{"compound": "Os", "space_group": "P63/mmc, hexagonal", "system": "freestanding [2-1-10]-oriented nanowire, 1.23 nm in diameter,, 23 atoms per repeat, 300 K, current along the wire", "method": "PBEsol + non-self-consistent spin-orbit coupling on rescaled r2SCAN geometries", "remark": "not checked against measurements; functionals differ widely on its moments; its moments gain little, and may vanish with more k-points", "conductance in the ballistic limit [G₀]": 19.5, "ballistic conductance per unit area [×10¹⁵ S/m²]": 1.29, "Sharvin conductance per unit area relative to the bulk value": 1.14, "relative conductivity σ/σ_bulk (constant-τ approximation, same τ for both)": 0.719}
{"compound": "TiAl", "space_group": "P4/mmm, tetragonal", "system": "freestanding [001]-oriented nanowire, 0.45 nm in diameter,, indices of the four-atom cell, 4 atoms per repeat, as Al2Ti2, 300 K, current along the wire", "method": "RPBE on rescaled r2SCAN geometries", "remark": "not checked against measurements", "conductance in the ballistic limit [G₀]": 1.53, "ballistic conductance per unit area [×10¹⁵ S/m²]": 0.731, "Sharvin conductance per unit area relative to the bulk value": 1.02, "relative conductivity σ/σ_bulk (constant-τ approximation, same τ for both)": 1.08, "majority-spin fraction of the ballistic conductance [%]": 67}